Calculated properties

Calculations on an O atom (bonded to 4 Zn; 3.02 Å from the defect) at an O vacancy holding one H (charge -1; as H on metal; the missing O was bonded to 4 Zn; nearest metals Zn at 1.6 Å, Zn at 1.8 Å, Zn at 1.9 Å, Zn at 2.1 Å and Zn at 2.9 Å) in amorphous gallium zinc oxide with an atomic Ga:Zn ratio of 1:2 with r²SCAN (remark: such values missed their lab check; a learned potential made the glass; it may ionize in a larger cell; metals trap two of the electrons, and in HSE06 such forms are almost never as stable as charge +1; the sign means little, as η is near 1) yield an oxygen-17 quadrupolar coupling C_Q of -2.44 MHz and a η (EFG) of 0.90.

Calculations on the reaction Si-CH3 + H2 → Si-H + CH4 of one molecule with one Si-CH3 bond in hydrogenated amorphous SiCN with 39 atomic percent hydrogen (simulated as Si<sub>36</sub>N<sub>22</sub>C<sub>28</sub>H<sub>54</sub>) (at one 1.85 Å bond picked for a low product, with the attacked Si bonded to 2 N and 2 C, and the leaving C to 3 H and 1 Si at angles of 108°, 110° and 114° to the bond, at the transition state) with r2SCAN+rVV10 (remark: the glass is a bond-switching model; other bonds change too) yield a net atomic charge on the attacked Si (Bader) of 2.99 e, a leaving C Bader charge of -0.45 e, a q<sub>Bader</sub>(attacking H of the molecule) of -0.50 e and a transferred-H Bader charge of 0.11 e.